DFT results

## Cr2Ni6Rh (Fmmm)
r²SCAN results
mean Cr Bader volume: 10.0 Å3
mean Ni Bader volume: 11.3 Å3
mean Rh Bader volume: 15.1 Å3

## Sc2Mg2CuAu2Zn (P-4m2, No. 115)
r²SCAN results
N(E_F) with SOC: 0.51 per eV per atom

## RhSi4P4 (P1)
r²SCAN results
shear modulus G: 46.4 GPa
Young's modulus of elasticity: 122 GPa
Poisson ratio: 0.31
ρ: 3.69 g/cc
modulus of hydrostatic compression: 108 GPa
universal anisotropic index: 0.78

## Ba4La2Cu6O13 (Fmmm, No. 69)
r²SCAN+U results
magnitude of the La quadrupole coupling constant: 54.1 MHz
position of the highest-frequency peak in the lanthanum NQR spectrum: 11.5 MHz